Calculated properties

At the transition-state theory on RPBE//r²SCAN+rVV10 level, the ligand transfer F* + Htfac → tfac* + HF (tfac = trifluoroacetylacetonate), which hands tfac to a top Si atom (originally bonded to 3 O and 1 F) on α-cristobalite SiO2(101), θ(F) = 4.9 nm⁻² (cell area 1.63 nm²) (remark: r2SCAN+rVV10 missed its lab check on barriers) shows a log10 of the rate of crossing the barrier in s⁻¹ (from the gas at 1 Torr, per free site, 150 °C) of -22.9, a log10 of the rate of crossing the barrier in s⁻¹ (from the gas at 1 Torr, per free site, 250 °C) of -18.7 and a log10 of the rate of crossing the barrier in s⁻¹ (from the gas at 1 Torr, per free site, 350 °C) of -15.7.